Calculated properties

- clean GaAs(110), neutral N atom on As's site, 1.35 nm² cell: r2SCAN+rVV10 mean length of the N atom's bonds to the host (in the top atomic layer) 1.90 Å, mean length of the N atom's bonds to the host (in the second atomic layer) 2.04 Å, mean length of the N atom's bonds to the host (in the third atomic layer) 2.06 Å, mean length of the N atom's bonds to the host (in the fourth atomic layer) 2.05 Å, mean length of the N atom's bonds to the host (in the sixth atomic layer) 2.06 Å